formula	symmetry	case	theory	remark	result
K3In2Te4	Pnnm	-	r²SCAN	-	bulk modulus 16 GPa
Zn2VN3	Cmc21	-	HSE06 with spin-orbit coupling where it matters, over all directions	-	mean electron effective mass 0.82 electron masses
K2NiF4-type Sr2RuO4	-	-	r²SCAN	the magnetic order is undecided	net magnetic moment 0.29 μB per atom
Cu3ScO6	P-3m1	-	r²SCAN	-	formation energy -1.32 eV per atom
Ba15SrCu8O24	C2	-	r2SCAN+U	-	largest atomic moment 0.50 μB; magnetisation 0.00 T
Bi15GaZr16O56	R-3m	-	r²SCAN	-	volume 14.3 Å³ per atom
Gd2SnI2	P-3m1	(0001)-oriented surface	r2SCAN+rVV10	-	ionization potential 4.38 eV
Hf2Se3S3	Pm	(001)-oriented surface	band alignment in G0W0 (on r2SCAN's bands)	from the mean of two unlike faces	ionisation energy by G0W0 at the most stable face 6.23 eV; electron affinity by G0W0 4.58 eV
zircon ScVO4	-	-	r2SCAN+U	-	shear modulus 47 GPa; Young's modulus 129 GPa
Sr3Al2O6	R-3c	-	r2SCAN+rVV10	-	volume 15.2 Å³ per atom
Ir4Zn3Si	Im-3m	-	r²SCAN	-	root-mean-square Fermi velocity 8.87 10⁵ m/s; plasma frequency along a 6.02 eV; plasma frequency along b 6.02 eV; plasma frequency along c 6.02 eV
Cu17Sn2	R-3m	(10-11)-oriented surface	r²SCAN	-	adsorption energy of F by r2SCAN -0.732 eV